First-principles data

PBEsol run on Ti₂Ga₂SnGe (P4mm), ε_biax = -3.6% in the (001) plane finished: strain perpendicular to the (001) plane = 1.841 %
LDA run on Ge₂PBr, atomically thin sheet, under an in-plane biaxial strain of +2% finished: softest optical mode frequency at q = 0 (negative if unstable) = 36.23 cm⁻¹
PW91 run on Ta₂Nb₃N₅ (P6̄m2), ε_biax = -1.5% in the (0001) plane (remark: doubtful) finished: density of electronic states g(E) within roughly 0.2 eV on either side of the Fermi level = 0.070 states/eV per atom
PET-OMAD-S+D3(BJ) (machine-learned potential) run on Cs₂HF (R3̄m) finished: softest optical mode frequency at q = 0 (negative if unstable) = 48.96 cm⁻¹